Computed values

Crystal, Space group, Case, Functional, Remark, Result
hexagonal strontium nickel aluminum germanide (Sr3NiAl3Ge2), "P-62m, No. 189", -, PBEsol, -, density of states within about 0.4 eV of the Fermi level 0.467 states/eV per atom; shear modulus (Hill average) 36.74 GPa; Young's modulus (Hill average) 91.14 GPa; elastic constant C11 88.10 GPa; elastic constant C12 36.16 GPa; elastic constant C13 42.38 GPa
Sn4Ge11Si, P3m1, "Bi substituting for Sn (site 3 of 4), 1 in 12", PBEsol, -, density of states within about 0.4 eV of the Fermi level 0.212 states/eV per atom
trigonal intermetallic Ta2MoCo8Ni, "P3m1, No. 156", "neutral vacant Co site (next to 12 Co, 3 Mo and 1 Ta), 36-atom simulation cell", PBEsol, -, density of states within about 0.4 eV of the Fermi level 1.311 states/eV per atom; spin polarisation near the Fermi level -13.22 %; net spin moment of the cell 10.24 μB; largest spin moment on one atom 0.837 μB
ScCo4Al3, P4/mmm, -, MS1, -, density of states within about 0.4 eV of the Fermi level 0.397 states/eV per atom
rhombohedral intermetallic MgScAu4Al2, "R-3m, No. 166", -, HSE06, -, density of states within about 0.4 eV of the Fermi level 0.327 states/eV per atom
tetragonal intermetallic IrRhCo2, "I-4m2, No. 119", -, r²SCAN, -, density of states within about 0.4 eV of the Fermi level 1.113 states/eV per atom; spin polarisation near the Fermi level -14.72 %; largest spin moment on one atom 1.980 μB
monoclinic iron cobalt silicide (FeCo3Si2), "C2/m, No. 12", -, r²SCAN, doubtful, density of states within about 0.4 eV of the Fermi level 0.347 states/eV per atom; spin polarisation near the Fermi level -27.88 %; largest spin moment on one atom 3.154 μB
CaScPt2Al, I-4m2, "neutral H interstitial, 25-atom cell", r²SCAN+rVV10, -, density of states within about 0.4 eV of the Fermi level 0.503 states/eV per atom
D022 VAl3, -, -, PBEsol+SOC, -, density of states within about 0.4 eV of the Fermi level 0.297 states/eV per atom
tetragonal intermetallic RhNi3Al4, "P4/mmm, No. 123", -, r²SCAN+rVV10, -, density of states within about 0.4 eV of the Fermi level 0.455 states/eV per atom
tetragonal intermetallic RuSn2, "I4/mcm, No. 140", "substitutional Au on the Ru site, on 1 of 8 sublattice sites", PBEsol, -, density of states within about 0.4 eV of the Fermi level 0.556 states/eV per atom
monoclinic Nb2VCN2, "Pm, No. 6", "substitutional O on the C site (site 1 of 2), on 1 of 4 sublattice sites", HSE06, -, density of states within about 0.4 eV of the Fermi level 0.288 states/eV per atom
A15 V3Sb, -, "substitutional In on the Sb site, on 1 of 8 sublattice sites", r²SCAN, -, density of states within about 0.4 eV of the Fermi level 0.884 states/eV per atom
tetragonal calcium nickel zinc phosphide (Ca2Ni4ZnP3), "P-4m2, No. 115", "neutral vacant Ca site, 30-atom simulation cell", EV93, -, density of states within about 0.4 eV of the Fermi level 0.548 states/eV per atom
Ta2GaC MAX phase, -, "substitutional Bi on the Ta site, on 1 of 16 sublattice sites", MS-PBEl, -, density of states within about 0.4 eV of the Fermi level 0.354 states/eV per atom
La3Y2Se6, C2/m, -, r²SCAN+D3(BJ), -, density of states within about 0.4 eV of the Fermi level 0.330 states/eV per atom
palladium zirconium tungsten selenide (PdZrWSe6), -, sheet, r²SCAN+SOC, -, density of states within about 0.4 eV of the Fermi level 0.251 states/eV per atom
monoclinic copper rhodium selenide (Cu2RhSe4), "P2/m, No. 10", -, r²SCAN, -, density of states within about 0.4 eV of the Fermi level 0.419 states/eV per atom
rhombohedral ordered Sr0.5Ca0.5F, "R-3m, No. 166", -, HISS, "doubtful: the average over energy may be far from the value at the Fermi level itself, and can even change the other way", density of states within about 0.4 eV of the Fermi level 0.220 states/eV per atom
trigonal Nb2CuCS2, "P3m1, No. 156", -, HISS, -, density of states within about 0.4 eV of the Fermi level 0.191 states/eV per atom
HfCo2P2, P-3m1, "neutral N interstitial, 30-atom cell", OFR2, -, density of states within about 0.4 eV of the Fermi level 0.628 states/eV per atom
rhombohedral hafnium zirconium titanium nitride (HfZrTi3N5), "R3m, No. 160", -, HSE06, -, density of states within about 0.4 eV of the Fermi level 0.309 states/eV per atom
monoclinic barium lanthanum ruthenium oxide (Ba4LaRu3O12), "C2/m, No. 12", "substitutional Fe on the Ru site (site 1 of 2), on 1 of 6 sublattice sites", HSE06, -, density of states within about 0.4 eV of the Fermi level 0.015 states/eV per atom; net spin moment of the cell 12 μB; largest spin moment on one atom 1.779 μB
tetragonal lanthanum rhodium gold arsenide (La2Rh4AuAs3), "P-4m2, No. 115", "neutral vacant Rh site (site 3 of 3), 30-atom simulation cell", r²SCAN+SOC, -, density of states within about 0.4 eV of the Fermi level 0.583 states/eV per atom
PdAuIn4, P4/mmm, -, r²SCAN, -, density of states within about 0.4 eV of the Fermi level 0.353 states/eV per atom
MnAl, Pm-3m, "Ge substituting for Al, 1 in 16", PBEsol, -, density of states within about 0.4 eV of the Fermi level 0.974 states/eV per atom; spin polarisation near the Fermi level -76.49 %; net spin moment of the cell 28.1 μB; largest spin moment on one atom 1.778 μB
Mo, -, "substitutional Sr atom, 6.25% Sr-doped", r²SCAN+rVV10, -, density of states within about 0.4 eV of the Fermi level 0.605 states/eV per atom
cubic intermetallic NbNiSn, "F-43m, No. 216", "neutral Nb self-interstitial, 24-atom simulation cell", LDA, -, density of states within about 0.4 eV of the Fermi level 0.994 states/eV per atom
monoclinic Zr6C3O2, "C2/m, No. 12", "neutral vacant Zr site (site 2 of 2), 33-atom simulation cell", TM, -, density of states within about 0.4 eV of the Fermi level 0.295 states/eV per atom
tetragonal intermetallic IrCuAl6, "P4/mmm, No. 123", "neutral vacant Al site (next to 8 Al and 4 Cu), 32-atom simulation cell", HISS, -, density of states within about 0.4 eV of the Fermi level 0.329 states/eV per atom
ZrMo2VS8, Imm2, -, r²SCAN+D3(BJ), -, density of states within about 0.4 eV of the Fermi level 0.184 states/eV per atom; spin polarisation near the Fermi level 61.06 %; largest spin moment on one atom 1.002 μB
W2RuCuAl4, Pmm2, "neutral Cu-on-W antisite (12-fold site), 32-atom cell", r²SCAN, -, density of states within about 0.4 eV of the Fermi level 0.467 states/eV per atom